Computed values

1T-PtS$_2$, S-site Sb (SbS), 1 of 18 replaced
functional: LDA
calculated ε(lowest unoccupied) − ε(highest occupied): 0.000 eV

CuBC$_4$N$_4$ (space group P$\bar{4}$3m, cubic), Cu-site Zr (ZrCu), 1 of 4 replaced
functional: RS-DDH
remark: doubtful: the run may have ended in a false, metastable or unconverged electronic or spin state
calculated ε(lowest unoccupied) − ε(highest occupied): 0.000 eV

Cd$_4$RbP$_2$As (space group R$\bar{3}$m, rhombohedral), P-site Se (SeP), 25% Se doping
functional: HSE06
calculated ε(lowest unoccupied) − ε(highest occupied): 0.000 eV

InHgTlCl$_6$ (space group P312, trigonal), neutral Cl-site vacancy (VCl), 27 atoms/cell
functional: DD-RSH-CAM
calculated ε(lowest unoccupied) − ε(highest occupied): 2.470 eV
cell spin magnetic moment: 1 Bohr magnetons
largest local magnetic moment (spin contribution): 0.442 Bohr magnetons

CdHg3ZnTe5 (space group C2), Ga substituting for Hg (site 2 of 3), 1 in 9
functional: PBEsol
calculated ε(lowest unoccupied) − ε(highest occupied): 0.000 eV

beta-GaSe, Se-site Ge (GeSe), 1 of 16 replaced
functional: r2SCAN
calculated ε(lowest unoccupied) − ε(highest occupied): 0.387 eV

Ba$_5$P$_4$ (space group Cmce, orthorhombic), Ba-site La (LaBa) (14-fold site), 1 of 20 replaced
functional: DD-r²SCANH
calculated ε(lowest unoccupied) − ε(highest occupied): 0.748 eV
cell spin magnetic moment: 1 Bohr magnetons
largest local magnetic moment (spin contribution): 0.270 Bohr magnetons

La3FeAl2O9 (space group P-3m1)
functional: HSE06
calculated ε(lowest unoccupied) − ε(highest occupied): 3.606 eV
largest local magnetic moment (spin contribution): 4.127 Bohr magnetons